Calculated properties

compound; symmetry; theory; result
SrMoO4; P21/c; r2SCAN meta-GGA; "average on-site force constant of Sr 89 N/m; average on-site force constant of Mo 984 N/m; average on-site force constant of O 254 N/m"
Tl2CuAsO4; P2_1; r2SCAN meta-GGA; "position of the strongest Raman peak 793 cm^-1; % of total integrated Raman intensity in the dominant peak 11; scattering efficiency of the most intense Raman band 190 ×10⁻⁹ per cm per sr; spectrally integrated Raman efficiency (all bands) 1700 ×10⁻⁹ per cm per sr; average electronic dielectric constant 4.77"